Calculated properties

* (0001)-oriented α-quartz (SiO2) with 9.7 × 10¹⁴ geminal surface hydroxyls per cm², etch step (*O)2SiF2 + HF(g) + MeOH(g) → (*O)SiF3 + *OH + CH3OH(g) (HF breaking the Si-O back bond, with MeOH as the proton's relay), computational cell spanning 1.44 nm² in the surface plane: HSE06-D3(BJ)//r²SCAN+rVV10 with a CCSD(T) cluster correction (remark: r2SCAN+rVV10 missed its lab check on barriers; a higher saddle may lie on the way; a lower path may exist) activation barrier relative to the adsorbed reactants 1.79 eV, ΔE_TS vs. isolated reactants 0.45 eV, backward activation energy E_a,b (adsorbed products as reference) 0.81 eV, max(E_later − E_earlier) over all pairs of states on the reaction pathway, desorption included 1.79 eV
* In-Zn-O in the amorphous phase (In:Zn at. ratio 1:3), Zn atom (bonded to 3 O; 3.85 Å from the defect) at interstitial H (charge -1; as H on metal; nearest metals Zn at 1.6 Å, In at 1.9 Å, Zn at 2.4 Å, Zn at 3.1 Å and Zn at 3.4 Å): LAK on r²SCAN geometries (remark: such values missed their lab check; a learned potential made the glass; usually not the lowest form at this charge) ⁶⁷Zn quadrupolar coupling constant C_Q 45.1 MHz
* Si(100) 2×1 with both atoms of every dimer bearing one I, etch step F(g) → F (on its neighbour Si), with none of the surface's bonds parted (the first reaction of F• near the Si-Si dimer bond of (*Si)2(*SiI)SiI), simulation cell with a 1.18 nm² cross-section parallel to the surface: RPBE//r²SCAN+rVV10 (remark: r2SCAN+rVV10 missed its lab check on barriers; a barrierless path may exist; a higher saddle may lie on the way; another bond may react more easily; includes the strain of a crowded layer; its electronic state is in doubt; semilocal DFT tends to lower or remove radicals' barriers; the etchant has already bound at the start; the path was followed in a higher electronic state; the saddle covers only a later part of the step; the saddle may be that of another motion) ΔE_TS (relative to the separated reactants) -2.25 eV
* oxalic-acid wet-etch step cleaving the Ge-O bond of Ge(OH)3-OGe(OH)3, a cluster representing GeO2, in water, 3 additional explicit water molecules, 1 M etchant, associative mechanism: ωB97M-V/C-PCM//B3LYP-D4 (remark: this method missed its lab check) largest free energy barrier at 25 °C measured from the reactants or any preceding minimum 69.6 kJ mol⁻¹, common logarithm of the transition-state theory (TST) rate per bond per second in 1 molar etchant at 25 °C 0.6